| crystal | space group | system | theory | remark | result | experiment |
|---|---|---|---|---|---|---|
| PdNiSb | F-43m, cubic | (1 1 0) facet, 8.3 Å thin film | r2SCAN+rVV10 | - | surface energy per unit area 1.42 J/m^2 | - |
| AuAlS2 | P42/m, tetragonal | - | r²SCAN | - | computed direct band gap 3.978 eV | - |
| B7N4P3 | Imm2, orthorhombic | C substitutional on N (site 3 of 4), C doping level: 25% | GFN1-xTB (tight binding) | - | computed largest eigenvalue gap in the neighborhood of the Fermi level 0.446 eV; computed E_LUMO − E_HOMO 0.000 eV | - |
| Ni3Si | Pm-3m | Be substituting for Si, 1 in 8 | HSE | - | D(E) averaged from about 0.4 eV below to about 0.4 eV above EF 0.521 states/eV per atom | - |
| VCo3 | R-3m, rhombohedral | (0001) facet, 8.0 Å thin film | r2SCAN+rVV10 | doubtful | WF 4.98 eV | - |
| Sb2AsS2 | C2/m, monoclinic | Al substitutional on Sb (3-fold site), sublattice concentration 1/12 | r2SCAN+D3(BJ) | - | a-axis length 10.88 Å; unit-cell edge length b 3.955 Å; length of lattice vector c 12.13 Å; average nearest-neighbor distance at the 3-coordinate dopant site 2.456 Å; volumetric strain based on volume per atom -2.182 % | - |
| Ti8Ru3Pd | P4/mmm, tetragonal | neutral antisite Ti on the Ru sublattice (site 2 of 2), 48-atom simulation cell | r²SCAN | - | D(E) averaged from about 0.4 eV below to about 0.4 eV above EF 0.894 states/eV per atom | - |
| A15 Mo3Ge | - | Ni substitutional on Ge, Ni doping level: 25% | r²SCAN | - | a-axis length 4.916 Å; average nearest-neighbor distance at the 12-coordinate dopant site 2.723 Å; volumetric strain based on volume per atom -1.005 % | - |
| Rb3RhCl5F | Cm, monoclinic | - | GGA-PBEsol | doubtful | electron effective mass 1.89 m_0 | - |
| anatase (TiO2) | - | (1 1 0) facet, 5.3 Å thin film | LDA | - | ionization potential 7.49 eV | TiO2 (anatase, I41/amd): ionisation energy 7.3 eV (valence band maximum relative to vacuum) |
| La4Cu2O | I4/mmm, tetragonal | neutral La monovacancy (next to 1 Cu and 1 O), 35-atom simulation cell | r²SCAN | - | D(E) averaged from about 0.4 eV below to about 0.4 eV above EF 0.805 states/eV per atom | - |
| WCo2Al | P4/mmm, tetragonal | - | MACE-MPA-0 (machine-learned potential) | - | ΔEf -0.30 eV per atom | - |
| CaZn2TeO6 | R3 | - | GGA-PBEsol | - | ΔEf -1.74 eV per atom | - |
| V4ZnC2S | P-6m2, hexagonal | (11-20) facet, 7.5 Å thin film | GGA-PBEsol | - | WF 4.11 eV | - |
| orthorhombic YFeO3 | - | (1 0 0) facet, 11.1 Å thin film | GGA-PBEsol | - | D(E) averaged from about 0.2 eV below to about 0.2 eV above EF 0.485 states/eV per atom; spin polarization around the Fermi energy -63.74 %; maximum site-projected spin moment 2.751 μ_B | - |
| L12 CrPt3 | - | Ag substitutional on Pt, sublattice concentration 1/24 | HSEsol | - | D(E) averaged from about 0.4 eV below to about 0.4 eV above EF 0.688 states/eV per atom; spin polarization around the Fermi energy 28.86 %; total magnetization of the cell 25.95 μ_B; maximum site-projected spin moment 3.430 μ_B | - |